Calculated properties

reaction IrH(PF₃)(g) → Ir(PF₃)(g) + H(g) / PBE0-D3(BJ)//ωB97X-D3(BJ) (remark: not checked against measurements; includes a large, rough spin-orbit shift) / bond strength (BDE, 0 K) 2.69 eV
SiH₂ + SiH dissociation channel of the isolated Si₂H₃ molecule, parent molecule: disilenyl radical / ωB97M-V//ωB97X-D3(BJ) (remark: not checked against measurements) / bond strength (BDE, 0 K) 2.34 eV
reaction GaHCl(g) → GaH(g) + Cl(g) / r2SCAN-D4//ωB97X-D3(BJ) (remark: not checked against measurements) / bond strength (BDE, 0 K) 3.19 eV
reaction PO₂Cl(g) → PO₂(g) + Cl(g) / PBE0-D3(BJ)//ωB97X-D3(BJ) (remark: not checked against measurements) / bond strength (BDE, 0 K) 3.48 eV
the gas-phase dissociation SnMe2F2 → SnMeF2 + CH3 / r2SCAN-D4//ωB97X-D3(BJ) (remark: not checked against measurements) / bond strength (BDE, 0 K) 2.64 eV
the gas-phase dissociation Ir(allyl)(CO)2 → Ir(CO)2 + allyl / ωB97M-V//ωB97X-D3(BJ) (remark: not checked against measurements) / bond strength (BDE, 0 K) 3.35 eV
gas-phase dissociation Ir(hfac) → Ir + hfac, hfac: hexafluoroacetylacetonato / ωB97M-V//ωB97X-D3(BJ) (remark: not checked against measurements; includes a large, rough spin-orbit shift) / bond strength (BDE, 0 K) 3.35 eV
reaction TiF₃Cl(g) → TiF₂Cl(g) + F(g) / CCSD(T)//ωB97X-D3(BJ) (remark: not checked against measurements; some of this molecule's thresholds have a large triples correction) / bond strength (BDE, 0 K) 5.66 eV
reaction SnH₂(OH₂)(g) → SnH(OH₂)(g) + H(g) / B2GP-PLYP-D3(BJ)//ωB97X-D3(BJ) (remark: not checked against measurements) / bond strength (BDE, 0 K) 2.65 eV
the gas-phase dissociation SiMe3(StBu) → SiMe2(StBu) + CH3 / PBE0-D3(BJ)//ωB97X-D3(BJ) (remark: not checked against measurements) / bond strength (BDE, 0 K) 3.64 eV
the gas-phase dissociation Al(SiH3) → Al + SiH3 / CCSD(T)//ωB97X-D3(BJ) (remark: not checked against measurements) / bond strength (BDE, 0 K) 2.42 eV
reaction COBr₂(g) → CBr₂(g) + O(g) / r2SCAN-D4//ωB97X-D3(BJ) (remark: not checked against measurements) / bond strength (BDE, 0 K) 7.39 eV
gas-phase dissociation Hf(NMe2)2(NEtMe) → Hf(NMe2)(NEtMe) + NMe2 / B2GP-PLYP-D3(BJ)//ωB97X-D3(BJ) (remark: not checked against measurements) / bond strength (BDE, 0 K) 3.86 eV
gas-phase dissociation SnCl3(NEt2) → SnCl3 + NEt2 / PBE0-D3(BJ)//ωB97X-D3(BJ) (remark: not checked against measurements) / bond strength (BDE, 0 K) 2.37 eV
gas-phase dissociation Si(O)MeF → SiMeF + O / CCSD(T)//ωB97X-D3(BJ) (remark: not checked against measurements) / bond strength (BDE, 0 K) 6.19 eV
reaction WH₄(g) → WH₃(g) + H(g) / CCSD(T)//ωB97X-D3(BJ) (remark: not checked against measurements) / bond strength (BDE, 0 K) 2.91 eV